* Ti7PtSi8 (#6), Al_Si center (site 1 of 8), site fraction 1/16: DFT-PBE energy of substitution 0.29 eV
* Hf2GeSiO8 (I-4), neutral O vacancy (next to 1 Si), 24-atom cell, from the pure elements: DFT-PBE (remark: doubtful: it includes the strain energy of another functional's geometry) defect formation energy 5.64 eV
* NbIrGe (Pnma), (010) surface, 7.8 Å film: DFT-PBE specific surface energy 2.23 J/m2
* Ga5Sb4Bi (R3m), (11-20) surface, 4.4 Å film: DFT-PBE average nearest-neighbor distance 2.661 Å, separation of the film's two opposite outermost atomic planes 3.066 Å, separation of the closest pair of atoms 2.646 Å
* AuCd, film with its surfaces parallel to the (11-20) planes, around 8 angstroms thick, outermost cadmium swapped out for lithium: DFT-PBEsol average nearest-neighbor distance 2.775 Å, height difference Δz between the highest and lowest atoms 6.141 Å, nearest-neighbor distance between a substituted site and the rest of the film 2.807 Å
* rock-salt CaO, (001) facet, film 14.2 angstroms in thickness: HSE06@PBE calculated E_g 4.33 eV; vs expt.: bulk CaO (Fm-3m): band gap 7.0 eV
* Mn4Co2CuAuAl8 (#69): DFT-PBEsol magnetization M 0.53 μB/atom
* AlWRu (#156): DFT-r2SCAN density of states N(E) averaged over approximately E_F ± 0.4 eV 0.649 states/eV per atom
* BiSbTe3, neutral Bi-on-Sb antisite in a sheet, 20-atom cell: DFT-r2SCAN ionization potential 5.43 eV
* Ru2PtNi (#8), (010) facet, film 5.3 angstroms in thickness: DFT (LDA) (remark: doubtful: it includes the strain energy of another functional's geometry) specific surface energy 3.00 J/m2
* ordered Ge0.25Si0.75O2 (#65), Vac_O[0] center (site 1 of 3), supercell size: 24 atoms, reference: pure elements: MS2 (remark: doubtful: it includes the strain energy of another functional's geometry) defect formation energy 6.59 eV
* NbSnS4 (#156), Vac_Nb[0] center, supercell size: 24 atoms, reference: pure elements: PBE+D3(BJ) defect formation energy 4.71 eV
* Co2PdNi (#47), (110) facet, film 6.2 angstroms in thickness: DFT-PBEsol average nearest-neighbor distance 2.414 Å, separation of the film's two opposite outermost atomic planes 4.301 Å, separation of the closest pair of atoms 2.319 Å
* Al2In2Sb3As (#35): r2SCANh (remark: doubtful: it includes the strain energy of another functional's geometry) alloy formation enthalpy from the P-43m parent compounds In4Sb3As and Al4Sb3As 6.887 meV/atom
* BaHfFe2Si2 (#99): DFT-PBE density of states N(E) averaged over approximately E_F ± 0.4 eV 0.762 states/eV per atom
* NbWMo2S8 (#1), Bi_S center (site 6 of 8), site fraction 1/16: PBE+D3(BJ) (remark: doubtful: the average over energy may be far from the value at the Fermi level itself, and can even change the other way) density of states N(E) averaged over approximately E_F ± 0.4 eV 0.246 states/eV per atom
* Cs2PtF6 (Fm-3m): r2SCAN+SOC electron effective mass 2.73 m₀
* Sb2STe2 (#160), atomically thin sheet, 1-layer: PBE+D3(BJ) (remark: doubtful) conduction band minimum below the vacuum level 3.94 eV
* Al2AsSb (P3m1), (11-20) surface, 4.2 Å film: HSE06@PBE calculated direct band gap 2.416 eV
* AuSb2 (#205), As_Sb center, site fraction 1/16: optB88-vdW (remark: doubtful: it includes the strain energy of another functional's geometry) energy of substitution 0.19 eV
* HfZr2TiO8 (#6), Vac_O[0] center (site 5 of 8), supercell size: 24 atoms, reference: pure elements: DFT-r2SCAN (remark: doubtful: it includes the strain energy of another functional's geometry) defect formation energy 5.08 eV
* ZnAl3C3 (R3m), Cd substituting for Zn, 25% Cd: DFT-PBE (remark: doubtful) density of states N(E) averaged over approximately E_F ± 0.4 eV 0.394 states/eV per atom
* orthorhombic Sb2O3 (#56), (001) facet, film 10.8 angstroms in thickness: DFT-PBEsol specific surface energy 0.78 J/m2
* Lu6ZnSnC2 (P4/mmm), Si substituting for C, 1 in 6: DFT-PBEsol density of states N(E) averaged over approximately E_F ± 0.4 eV 0.423 states/eV per atom